* cristobalite-type BPO4 (I-4): a fit to the RPA's screening (on r2SCAN's bands) inverse range of the screening 1.47 Å⁻¹
* Cu2B2SeS3 (C2): a fit to the RPA's screening (on r2SCAN's bands) inverse range of the screening 1.37 Å⁻¹
* Be2ZrGeN4 (I-42m): a fit to the RPA's screening (on r2SCAN's bands) inverse range of the screening 1.44 Å⁻¹
* Ga3GeSbAs2 (Imm2): a fit to the RPA's screening (on r2SCAN's bands) inverse range of the screening 1.18 Å⁻¹
* Be7GeN6 (C222): a fit to the RPA's screening (on r2SCAN's bands) inverse range of the screening 1.48 Å⁻¹
* S2W (P31m, trigonal): a fit to the RPA's screening (on r2SCAN's bands) inverse range of the screening 1.35 Å⁻¹
* 2H-Ge0.5Si0.5: a fit to the RPA's screening (on r2SCAN's bands) inverse range of the screening 1.22 Å⁻¹
* Ba2O5Sc2 (P4/mmm, tetragonal): a fit to the RPA's screening (on r2SCAN's bands) inverse range of the screening 1.39 Å⁻¹